crystal	space group	functional	single-crystal elastic constant C11 [GPa]	single-crystal elastic constant C12 [GPa]	single-crystal elastic constant C13 [GPa]	single-crystal elastic constant C33 [GPa]	single-crystal elastic constant C44 [GPa]	single-crystal elastic constant C15 [GPa]
trigonal MgMnTeO6	P312, trigonal	r²SCAN+U and HSE06	322	118	63.5	169	58.2	7.4